Simulation summary

RuCp2 adsorbed on Ru(10-15) by detailed balance with unit sticking on optB88-vdW//rev-vdW-DF2 (remark: the same calculation in rev-vdW-DF2 missed its lab check on binding energies; some starts fell apart, so it may be short-lived) → log10 of the desorption rate constant in s⁻¹ (200 °C) -19.7, log10 of the desorption rate constant in s⁻¹ (300 °C) -13.4, log10 of the desorption rate constant in s⁻¹ (400 °C) -9.0